Task: estimate the r²SCAN+rVV10 result for ClF3 adsorbed on α-cristobalite SiO2(101) with 4.9 single silanols per nm² (coverage 0.61 per nm², intact) (remark: this method missed its lab check; at best metastable, as a reacted form is lower in r2SCAN+rVV10).
Answer: E_ads (negative for stable adsorption) -0.70 eV